Computed values

compound & space group & system & method & cell length a [Å] & cell parameter along the c axis [Å] & average bond length at the dopant site (6 nearest neighbors) [Å] & ΔV/V (per-atom volumes) [%] \\
\hline
Ti$_2$HfCN$_2$ & #156 & vanadium substitutional on Ti (next to 3 C and 3 N), 25% V-doped & r²SCAN & 3.094 & 7.461 & 2.135 & -1.686 \\